Calculated properties

Compound & Space group & Theory & Remark & Hole mass (harmonic mean over directions) [m_e] \\
\hline
Cs2LiIrCl6 & Fm-3m & r2SCAN meta-GGA & doubtful & 2.626 \\
Ag2S2Se2SiZn & No. 42 & DFT-LDA & - & 0.653 \\
AgGa2PSe2 & No. 119 & r2SCAN meta-GGA & - & 0.253 \\
AgGeP & No. 160 & mBJ & - & 0.402 \\